First-principles data

* Ge1 Nb1 Si3 Ti3 (Pm): GGA-PBEsol formation energy per atom -0.54 eV atom⁻¹
* Ag1 In1 Ni2 (F-43m): r²SCAN formation energy per atom 0.14 eV atom⁻¹
* Ga2SeS (P-3m1): LDA formation energy per atom -0.66 eV atom⁻¹
* In2NP (P-6m2): PBE+D3(BJ) formation energy per atom 0.60 eV atom⁻¹
* O6 Pb2 Sn1 Zr1 (Fm-3m): PW91 (remark: doubtful: it includes the strain energy of another functional's geometry) formation energy per atom -1.96 eV atom⁻¹
* Ag1 Li2 Sn1 (F-43m): PET-OMat-S (machine-learned potential) formation energy per atom -0.39 eV atom⁻¹
* Mn1 O6 Sr2 Zr1 (P4/mmm): AM05 (remark: not the ground state) formation energy per atom -2.83 eV atom⁻¹
* L10 NiCu: GGA-PBE formation energy per atom 0.05 eV atom⁻¹
* Si1 Ta2 (I4/mcm): revTPSS (remark: doubtful: it includes the strain energy of another functional's geometry) formation energy per atom -0.65 eV atom⁻¹; vs expt.: formation enthalpy = -126.4 kJ/mol (tetragonal)
* HfNi5 (F-43m): GGA-PBE (remark: doubtful: it includes the strain energy of another functional's geometry) formation energy per atom -0.30 eV atom⁻¹
* NbO2 (I41/a): revTPSS (remark: doubtful: it includes the strain energy of another functional's geometry) formation energy per atom -2.52 eV atom⁻¹; vs expt.: NbO2 (deformed rutile, I41/a): formation enthalpy = -187.8 kcal/mol, or -2.715 eV/atom (298.15 K, third-law analysis of data at 1100-1300 K, equilibrium with Nb)
* Se2 Zr1 (I4₁/amd): r²SCAN+D3(BJ) formation energy per atom -1.43 eV atom⁻¹